First-principles data

HfRuNiZn (Pmmm), point defect Ti_Hf, with 12.5% titanium by DFT (r2SCAN) -> DOS near E_F (about ±0.4 eV) 0.258 states/eV per atom
ordered Sc5Sb1.5As1.5 (P-62m), point defect Sc_As^×, 32-site supercell by DFT (LDA) -> DOS near E_F (about ±0.4 eV) 0.964 states/eV per atom
IrSn (P-3m1), point defect Y_Ir, 1 in every 18 substituted by optB88-vdW -> DOS near E_F (about ±0.4 eV) 0.442 states/eV per atom
CoPtSi (F-43m) by MS-B86bl -> DOS near E_F (about ±0.4 eV) 0.470 states/eV per atom
MnRhP (Pnma) by DFT (r2SCAN) -> DOS near E_F (about ±0.4 eV) 0.371 states/eV per atom, spin polarisation of the electronic states near the Fermi level -11.73 %, maximum local spin moment 3.652 μ_B
Fe3Sn (Fm-3m), point defect Zn_Fe (next to 4 Fe and 4 Sn), with 16.7% zinc by hybrid DFT (HSE06) -> DOS near E_F (about ±0.4 eV) 0.277 states/eV per atom, spin polarisation of the electronic states near the Fermi level -34.96 %, total magnetic moment per cell 13.5 μ_B, maximum local spin moment 2.910 μ_B
BaPtGaSn2 (I4mm) by vdW-DF -> DOS near E_F (about ±0.4 eV) 0.372 states/eV per atom
Mg3Rh3In (R-3m), point defect Ir_Rh, 1 in every 12 substituted by TM -> DOS near E_F (about ±0.4 eV) 0.313 states/eV per atom